First-principles data

formula; space group; system; method; remark; result
Co (cobalt); P63/mmc, #194; cleavage fracture on a (0001) plane decorated with Mo_Co substitutional defects, 4.78 Mo per nm² or 1 per 4 primitive cells of the plane, neutral cell, cut between atomic planes 1.98 Å apart; r2SCAN+rVV10 on rescaled PBEsol geometries; not checked against measurements; "change in work of separation per Mo solute atom vs. the undoped crystal, without surface relaxation 0.03 eV; peak tensile stress in unrelaxed cleavage, approximated by the stress at PBEsol's peak-stress opening 35.7 GPa; relative change in peak traction with respect to the pure crystal, estimated at the PBEsol peak opening -3.1 %"
Cu (copper); Fm-3m, #225; cleavage fracture on a (111) plane decorated with Mo_Cu substitutional defects, 4.52 Mo per nm² or 1 per 4 primitive cells of the plane, neutral cell, cut between atomic planes 2.06 Å apart; PBEsol on rescaled r2SCAN geometries; "not checked against measurements; may be of another magnetic state"; "change in work of separation per Mo solute atom vs. the undoped crystal, without surface relaxation 0.25 eV; maximum traction under rigid separation (estimated at the r2SCAN peak-traction opening) 25.3 GPa; relative change in peak traction compared with the pure crystal, estimated at the r2SCAN peak opening 6.7 %"